{"compound": "Nb2Pt2S7Br", "space_group": "Cm, no. 8", "system": "distant pair", "method": "HSE06+D3(BJ)", "remark": "doubtful: the average over energy may be far from the value at the Fermi level itself, and can even change the other way", "N(E) within ~0.4 eV of EF [states/eV per atom]": 0.256}
{"compound": "SrCo3Ge2", "space_group": "P6/mmm", "system": "Cu substituting for Co, 1 in 18", "method": "hybrid DFT (HSE06)", "N(E) within ~0.4 eV of EF [states/eV per atom]": 0.296}
{"compound": "La2Fe2SiGe3", "space_group": "Pm, no. 6", "method": "DFT (r2SCAN)", "N(E) within ~0.4 eV of EF [states/eV per atom]": 0.524, "E_mix (ref. LaFeSi2 and LaFeGe2, both P21/m) [meV per atom]": -29.77}
{"compound": "CoCuAl2", "space_group": "Fm-3m, no. 225", "system": "neutral Co vacancy, 32-site supercell", "method": "DFT (r2SCAN)", "N(E) within ~0.4 eV of EF [states/eV per atom]": 0.474}
{"compound": "LaIr3Zn2", "space_group": "P6/mmm, no. 191", "method": "DFT (r2SCAN)", "N(E) within ~0.4 eV of EF [states/eV per atom]": 0.771}
{"compound": "ordered Sn0.6Si0.4", "space_group": "Cm, no. 8", "system": "Al dopant on a Si site (next to 1 Si and 3 Sn), site fraction 1/12", "method": "DFT (PBEsol)", "N(E) within ~0.4 eV of EF [states/eV per atom]": 0.153}
{"compound": "CaMgSn", "space_group": "Pnma, no. 62", "system": "Cd dopant on a Mg site, dopant: Cd, 25%", "method": "DFT-LDA", "remark": "doubtful: the cell isn't fully relaxed", "N(E) within ~0.4 eV of EF [states/eV per atom]": 0.207}
{"compound": "Heusler MnCo2Ge", "system": "As dopant on a Co site, site fraction 1/16", "method": "DFT (PBEsol)", "N(E) within ~0.4 eV of EF [states/eV per atom]": 0.453, "DOS spin polarization near EF [%]": 35.22, "total spin moment ms of the cell [Bohr magnetons]": 40, "largest on-site spin moment [Bohr magnetons]": 3.039}